cubic Y2O3, N–N complex (N_O–N_O), charge -1, spin 1/2, about C2 symmetry, nucleus: Y with 1 N at 2.29 Å and 5 O at 2.29 to 2.34 Å, 2.29 Å from the atom with the most spin, mean of 2 alike by PBEsol on HSE06 geometries (remark: this charge is never the stable one; the isotropic part lacks core polarization) => isotropic hyperfine constant a of yttrium-89 1.82 MHz, anisotropic ⁸⁹Y hyperfine parameter b (A∥ = a + 2b) -0.29 MHz
wurtzite AlN, Y–Y complex (Y_Al–Y_Al), charge -1, spin 1/2, about Cs symmetry, nucleus: Y with 5 N at 2.15 to 3.03 Å, part of the defect and with the most spin, mean of 2 alike by PBEsol on HSE06 geometries (remark: hardly checked against measurements for such a metal; the orbital term is left out, and may be large; the isotropic part lacks core polarization) => isotropic hyperfine constant a of yttrium-89 -43.6 MHz, anisotropic ⁸⁹Y hyperfine parameter b (A∥ = a + 2b) -8.55 MHz
ordered Hf0.5Zr0.5O2 (Pc), H–Y complex (H_i–Y_Zr), polar orthorhombic phase, Hf and Zr in alternate (001) planes, charge +1, spin 1/2, about C1 symmetry, nucleus: Y with 8 O at 2.14 to 3.02 Å and 1 H at 2.74 Å, part of the defect, 2.4 Å from the atom with the most spin by PBEsol on HSE06 geometries (remark: a lower, rearranged state exists; the isotropic part lacks core polarization) => isotropic hyperfine constant a of yttrium-89 0.85 MHz, anisotropic ⁸⁹Y hyperfine parameter b (A∥ = a + 2b) -0.54 MHz